DFT results

crystal; symmetry; case; theory; remark; result
the 180° domain wall on (100) in polar orthorhombic (Pca21) ZrO2; -; with the tetragonal pattern reversed and the polar layers in register, strained across the polar axis by 0% along a and -1.5% along b; r²SCAN; not checked against measurements; "wall energy 217.5 mJ/m²; barrier for the whole wall to move one step with oxygen crossing the cation plane 26.7 mJ/m²; polarisation change across the domain wall, with oxygen crossing the cation plane 133.5 μC/cm²"
amorphous HfO2 with 6.7 OH per nm²; -; "reaction O-H* + HfCl4 → O-HfCl3* + HCl at a full inhibitor layer of trimethoxy(phenyl)silane (bound by SiPh(OMe)3 + H* → SiC8H11O2* + CH4O; 2.5 per nm²), 1.19 nm² cell, gas at 10 Pa"; transition-state theory on HSE06-D3(BJ)//r2SCAN+rVV10; "not checked against measurements; an unconfirmed saddle; one patch of a glass that a learned potential made; other bonds change too; with estimated vibrations"; "log10 of the net turnover frequency in s⁻¹ at 150 °C, neglecting competing reactions -5.3; log10 of the net turnover frequency in s⁻¹ at 250 °C, neglecting competing reactions -4.6; log10 of the net turnover frequency in s⁻¹ at 350 °C, neglecting competing reactions -4.2"
Si dangling bond back-bonded to two Si and one O near the HfO2/Si(001) interface; -; 0.4 Å into the Si from interface 1, the upper (001) face of Si against HfO2, total charge +1, reaction: Si-H + H on an anion → bare Si + H2; r²SCAN; "one path at one site in one model; the end was held apart, and is no minimum; the same calculation in HSE06 missed its lab check"; final-state energy relative to the isolated neutral dangling bond, gas-phase H2 and a hole at the Si VBM 0.07 eV
α-quartz SiO2; P3221, No. 154; Zr on the Si site next to the Si vacancy, charge -1, spin 1/2, about C1 symmetry, nucleus: O with 1 O at 1.32 Å and 1 Zr at 2.42 Å, part of the defect and with the most spin; HSE; -; "oxygen-17 hyperfine interaction tensor eigenvalue closest to zero 61.1 MHz; oxygen-17 hyperfine interaction tensor eigenvalue with the middle absolute value 62.8 MHz; ¹⁷O A-tensor eigenvalue of largest magnitude -280 MHz; core-polarisation term of the isotropic ¹⁷O HFCC 94.8 MHz"
Pd at the Σ5 (210)[001] symmetric tilt grain boundary in bcc Mo; -; one solute atom per 0.89 nm²; RPBE; the same calculation in r2SCAN missed its lab check; solute segregation energy to the lowest-energy site from a substitutional site in bulk Mo (negative if bound) -1.03 eV
gas-phase dissociative ionization e⁻ + CH2=C=CH2 → CH2C≡CH⁺ + H + 2 e⁻; -; parent molecule: allene; r2SCAN-D4//ωB97X-D3(BJ); -; reaction threshold energy from thermochemistry at 0 K 12.52 eV
low-density amorphous structure of InGaZnO4 at 5.24 grams per cubic centimetre; -; "In atom (neighbours O at 2.07, 2.10, 2.13, 2.16 and 2.32 Å; nearest metal Zn at 2.97 Å; 4.09 Å from the defect) at an O vacancy holding two H (charge +1; as one H on metal and a hydroxyl; the missing O was bonded to 1 In, 1 Ga and 1 Zn; nearest metals Ga at 1.7 Å, Zn at 2.0 Å, Zn at 2.9 Å, In at 3.0 Å and In at 3.6 Å)"; HSE06 on r2SCAN geometries; a learned potential made the glass; "atomic s spin population ρ_s in the PAW sphere 0.009 electrons; p-orbital spin population in the atom's PAW sphere 0.003 electrons; d component of the site-projected spin magnetisation (PAW sphere) 0.000 electrons"
NiAs-type RhTe; -; -; r2SCAN + spin-orbit coupling; not checked against measurements; "squared Drude plasma frequency (ħω_p)² along a 24.9 eV²; c-axis Drude plasma energy squared 37.2 eV²"
B4 Zn0.67Mg0.33O with 2.08% S occupancy of the anion site; -; zero external stress, random alloy modelled by one Zn32Mg16O47S SQS; r2SCAN+rVV10; -; "mean in-plane Born effective charge of S (plane normal to c) -1.43 e; mean Z*_33 of S (3 ∥ c) -1.57 e"
the reaction CH2N* → HCN* + H* on Mo/Si-terminated tetragonal MoSi2(110); -; -; RPBE//rev-vdW-DF2; -; E_a from the adsorbed reactant 1.06 eV
indium zinc oxide (amorphous, 1 In per 1 Zn); -; O atom (bonded to 2 In and 3 Zn at 1.97 to 2.37 Å), pristine, quenched model 4; HSE06 on r2SCAN geometries; "such values missed their lab check; a learned potential made the glass"; ¹⁷O C_Q -1.71 MHz
the gas-phase ion-pair formation e⁻ + InCl(OtBu) → In(OtBu)⁺ + Cl⁻ + e⁻; -; -; ωB97M-V//ωB97X-D3(BJ); not checked against measurements; reaction threshold energy from thermochemistry at 0 K 6.63 eV
hydrolytic Si–N scission by the acid H3O⁺(aq) in a Si(NHSiH3)(NH2)2-NHSiH3 cluster representing silicon nitride; -; 3 additional explicit water molecules, 1 M etchant, associative mechanism; LC-ωPBE-D3(BJ)/SMD//B3LYP-D4; "this method missed its lab check; the change with temperature is unreliable; probably overstates the barrier, as another protonated group would leave first; ωB97M-V's Si-N barriers are far below those from measured etch rates"; "log10 of the per-bond transition state theory rate in s⁻¹ at 80 °C in 1 M etchant 2.6; log10 of the per-bond transition state theory rate in s⁻¹ at 160 °C in 1 M etchant 4.2"
TiSi2; Fddd, No. 70; C54 structure, axes b < a < c, in compression along [010], other stresses relaxed; r²SCAN; -; "stiffness of the softest long-wavelength acoustic mode at 8% compressive strain 83.9 GPa; stiffness of the softest long-wavelength acoustic mode at 12% compressive strain 65.6 GPa"
bare α-Al2O3(0001); -; intact adsorbed MgCp2, coverage 0.73 per nm²; r2SCAN on r2SCAN+rVV10 geometries; partly dissociated, with a bond stretched by over 18%; change in the vacuum energy level from the adsorbate-free to the adsorbate-covered surface 0.36 eV
a-SiO2-coated a-InGaZnO4; -; "O atom (bonded to 1 Sn at 1.92 Å and 2 In at 2.15 to 2.18 Å; bonded to the added Sn; 1.1 Å into the amorphous InGaZnO4 from the interface) at Sn on Ga's site with added H (charge +2; 3.1 Å into the amorphous InGaZnO4 from the interface) in a stack"; HSE06 ΔSCF; "atoms' shifts narrowly missed their lab check; one small model of the interface"; O 1s XPS peak shift toward higher binding energy from the average position inside the amorphous InGaZnO4 before the defect is introduced 0.81 eV
amorphous BN (sp²-bonded) containing one interstitial La atom; -; defect charge +3, E_F at mid-gap, mean over cells (lowest-energy site in each); r²SCAN; "not checked against measurements; the glass is a bond-switching model; the glass settled further in some cells"; "incorporation energy with respect to bulk La -1.08 eV; solution energy relative to a free lanthanum atom -5.01 eV"
non-crystalline In–Ga–Zn oxide with [In]:[Ga]:[Zn] = 2:1:1; -; O atom (bonded to 1 In, 1 Ga and 1 Zn at 1.80 to 2.07 Å), pristine, quenched model 1; r2SCAN with semicore states; "such values missed their lab check; a learned potential made the glass; the sign means little, as η is near 1"; ¹⁷O C_Q 4.17 MHz
gaseous Ir(O2CH); -; name: (formato)iridium; B2GP-PLYP-D3(BJ)//ωB97X-D3(BJ); "the singlet is spin-contaminated, so the true gap may differ much; a ground state's spin is unsure"; ΔE(triplet → singlet) excluding zero-point energy 0.14 eV
AlNi; Pm-3m, No. 221; interstitial S, alternative low-energy interstitial position, S with 4 Ni and 2 Al neighbours, 1.51 Å from the nearest Al site of the perfect lattice; r²SCAN; -; "d_min(S-Ni) 2.08 Å; d_min(S-Al) 2.11 Å"
Si adatom on the Si-terminated (021) surface of C49 ZrSi2; -; non-reconstructed surface; GGA-PBEsol; "the same calculation in r2SCAN missed its lab check on pure metals' adatoms; a lower path may exist; another, rearranged cut of this plane is lower; this ideal face wouldn't be stable in equilibrium"; E_m (⊥ [100]) 1.44 eV
Ga2O3 in the amorphous state; -; "O atom (neighbours Ga at 1.85 Å (which has 4 O), Ga at 1.94 Å (4 O), Ga at 1.98 Å (5 O); 3.49 Å from the defect) at an O vacancy (charge +1; the missing O was bonded to 3 Ga; nearest metals Ga at 1.9 Å, Ga at 2.3 Å, Ga at 2.9 Å, Ga at 3.2 Å and Ga at 3.5 Å)"; r²SCAN; "a learned potential made the glass; this form is never the stable one in HSE06"; "atomic s spin population ρ_s in the PAW sphere 0.005 electrons; p-orbital spin population in the atom's PAW sphere 0.045 electrons"
Cl_Si in IrSi(011) (Si-terminated, top-plane site); -; b < a < c setting, Cl relaxes off-site; rev-vdW-DF2; "this method missed its lab check on pure metals; reference state: a whole plane shifted sideways, so it may depend on the slab's size"; E_segr from a like site at 4.5 Å depth to this site (negative if exothermic) -2.83 eV
In2O3 in the amorphous state; -; "metal with a share of the trapped electrons at an O vacancy holding one H (charge -1; with two electrons trapped on metals)"; r2SCAN ΔSCF; "not checked against measurements; a learned potential made the glass; most sites may ionize in a larger cell; some sites include a lasting rearrangement of the glass; most sites are probably less stable than at charge +1"; In 3d binding energy shift scatter (1σ, 5 sites where the selected atom is In) 0.22 eV
non-crystalline In–Ga–Zn oxide with [In]:[Ga]:[Zn] = 1:2:1; -; Ga atom (bonded to 4 O at 1.79 to 1.89 Å), pristine, quenched model 3; LAK on r2SCAN geometries; "such values missed their lab check; a learned potential made the glass"; C_Q(⁷¹Ga) 19.5 MHz
CH2CHCH2* -> CH2CHCH* + H* on δ-Ni2Si(100) with Ni termination, in the b < a < c setting; -; -; r2SCAN+rVV10//rev-vdW-DF2; not checked against measurements; reaction energy for separately adsorbed reactants and products 0.54 eV
gas-phase dissociative electron attachment e⁻ + HfCpF3 → HfF3 + Cp⁻; -; -; ωB97M-V//ωB97X-D3(BJ); not checked against measurements; reaction threshold energy from thermochemistry at 0 K 2.65 eV
the gas-phase dissociative electron attachment e⁻ + AcOEt → CH3CHOC(O)CH3⁻ + H; -; parent molecule: ethyl acetate; r2SCAN-D4//ωB97X-D3(BJ); not checked against measurements; reaction threshold energy from thermochemistry at 0 K 3.65 eV
phosphorus interstitial in the subsurface region of Al(111); -; P in its lowest-energy position at 2.15–4.3 Å depth, 2.0 atoms nm⁻²; rev-vdW-DF2; "this method missed its lab check on pure metals; a host atom moved far off its site; metastable, as a structure with a displaced host atom lies lower"; "ΔE_abs for PH3(g) → P(abs) + 3/2 H2(g) (negative if exothermic) 0.89 eV; energy relative to the P adatom 1.90 eV"
NaCl-type BeO; -; stress-free, space group Fm-3m, pseudocubic axes a ≤ b ≤ c; PBEsol on r2SCAN+rVV10 geometries; "this method missed its lab check; the rock-salt cell is probably only metastable; the structure is a saddle, not a minimum"; "ion-clamped dielectric constant in the a direction 3.71; ion-clamped dielectric constant along b 3.71; high-frequency dielectric constant along c 3.71"
Cd–Hf pair (neutral atoms, isolated); -; Hf → Cd (at rest), vs. E_lab, classical scattering on the repulsive part of V(r), lowest state found; scalar-relativistic r2SCAN; not checked against measurements; "S_n at 259 eV 646 eV Å²; S_n at 776 eV 1250 eV Å²; S_n at 2588 eV 2430 eV Å²; S_n at 7763 eV 4120 eV Å²"
Ru; P63/mmc, No. 194; densely packed steps that alternate between A and B on the (0001) facet, 1 ML high, unreconstructed; RPBE on rescaled PBEsol geometries; "the same calculation in r2SCAN+rVV10 missed its lab check; not converged with the slab's thickness or the k-mesh"; E_step per unit length (extrapolated to L → ∞ from terrace widths L = 4.7–14.0 Å) 185.3 meV/Å